Simulation summary

[r²SCAN-D4//ωB97X-D3(BJ)] gas-phase dissociation tBuNHNH2 → CH3C(CH2)(CH3)NHNH2 + H, parent molecule: tert-butylhydrazine (remark: not checked against measurements): bond strength (BDE, 0 K) = 4.07 eV